Computed values

crystal & space group & system & method & γ_surf [J m-2] & measured \\
\hline
cubic ZnTa2N4(1 0 0) slab & Fd-3m & outermost layer half a layer of Zn, subsurface 2 N & r2SCAN & 1.42 & - \\
monoclinic KMo2O2Cl7(0 1 0) slab & C2/c & outermost layer KCl3, subsurface 2 Cl and O2Cl2 & r²SCAN+U+rVV10 & 0.14 & - \\
tetragonal NdSeF(0 0 1) slab & P4/nmm & outermost layer Se, subsurface Nd & r2SCAN & 0.44 & - \\
orthorhombic EuNiSi2(1 1 0) slab & Cmcm & outermost layer Eu, subsurface Si & r2SCAN & 1.28 & - \\
tetragonal SrCoSi(0 0 1) slab & P4/nmm & outermost layer Sr, subsurface Si & r²SCAN+rVV10 & 0.44 & - \\
rhombohedral TlSmSe2(10-110) slab & R-3m & outermost layer Se, subsurface TlSm & r²SCAN+rVV10 & 0.50 & - \\
tetragonal LaPt3Ga4(1 0 2) slab & P4/mmm & outermost layer Ga, subsurface PtGa & r2SCAN & 1.08 & - \\
CaAl2Ge2 & P-3m1 & (10-10) surface, ending in half a plane of Ca over AlGe & r2SCAN & 0.98 & - \\
rhombohedral Cr2(CN2)3(10-11) slab & R-3c & outermost layer N, subsurface CN & r2SCAN & 0.99 & - \\
antiperovskite Fe3SnC(1 1 1) slab & - & outermost layer half a layer of C, subsurface Fe3Sn & r2SCAN & 1.61 & - \\
CsSnI3 & P4/mbm & (001) surface, ending in half a plane of SnI2 over CsI & r²SCAN+rVV10 & 0.22 & - \\
SrMgIn3 & I-4m2 & (001) surface, ending in half a plane of Sr over In & r2SCAN & 0.81 & - \\
C16 Zr2Rh(1 0 1) slab & - & outermost layer Zr, subsurface Rh & r2SCAN & 1.82 & - \\
orthorhombic Ti2VAl3(1 1 0) slab & Cmmm & outermost layer half a layer of V, subsurface Al & r2SCAN & 2.07 & - \\
TbAl4 & Imma & (100) surface, ending in TbAl4 over TbAl4 & r2SCAN & 1.21 & - \\
alpha-CeIr2Si2(0 0 1) slab & - & outermost layer half a layer of Ce, subsurface Si & r2SCAN & 1.59 & - \\
bcc Na(1 0 0) slab & - & outermost layer half a layer of Na, subsurface Na & r2SCAN & 0.28 & Na (bcc, Im-3m): mean surface energy = 0.273 J/m² (polycrystal, ultrasonic measurement) \\
monoclinic RhIr5B4(1 0 0) slab & C2/m & outermost layer 2 Ir, subsurface B & r2SCAN & 2.08 & - \\
AgIn5Te8 & P-42m & (103) surface, ending in half a plane of AgIn over 2 Te & r²SCAN+rVV10 & 0.52 & - \\
cubic antiperovskite Ba3SnO(1 1 1) slab & - & outermost layer half a layer of O, subsurface Ba3Sn & r²SCAN+rVV10 & 0.81 & - \\
tetragonal AlTa2O6(0 0 1) slab & P42/mnm & outermost layer TaO2, subsurface AlO2 & r2SCAN & 1.86 & - \\
tetragonal MgCdTe2(1 1 0) slab & I-42d & outermost layer MgCdTe2, subsurface MgCdTe2 & r²SCAN+rVV10 & 0.42 & - \\
orthorhombic BaSrSnSe4(1 0 0) slab & Ama2 & outermost layer half a layer of Ba, subsurface Se & r²SCAN+rVV10 & 0.49 & - \\
orthorhombic NaY(BH4)4(1 0 0) slab & C2221 & outermost layer half a layer of H, subsurface 2 H (out of B2H2), 2 B (out of B2H2), 2 H, half a layer of H and 2 H & r2SCAN & 0.09 & - \\